Calculated properties

Calculations on a single Co adatom on the Cu(111) surface alloy with 25 at.% Bi in the outermost layer with r²SCAN+rVV10 (remark: not checked against measurements; the added element's arrangement is assumed) yield a hopping diffusion barrier in the easiest direction of 0.486 eV and a barrier for exchange with a surface atom of 0.776 eV. With RPBE, we obtain for a Mg adatom on Al(100) (remark: the same calculation in r2SCAN+rVV10 missed its lab check on barriers) a hopping diffusion barrier in the easiest direction of 0.430 eV and a barrier for exchange with a surface atom of 0.231 eV. Calculations on a Pd adatom on Rh(110) with PBEsol (remark: the same calculation in r2SCAN+rVV10 missed its lab check on barriers) yield a hopping diffusion barrier in the easiest direction of 0.629 eV, a hopping diffusion barrier in the second easiest direction of 1.436 eV and a barrier for exchange with a surface atom of 1.084 eV. With RPBE, we obtain for an Au adatom on Ru(10$\bar{1}$0) (remark: the same calculation in r2SCAN+rVV10 missed its lab check on barriers; the program warned about an electronic state; the slab's magnetism may be an artefact) a hopping diffusion barrier in the easiest direction of 0.184 eV and a hopping diffusion barrier in the second easiest direction of 0.407 eV. Calculations on a single Pt adatom on Ag(111) under 1.5% of biaxial tension with RPBE (remark: not checked against measurements) yield a hopping diffusion barrier in the easiest direction of 0.050 eV.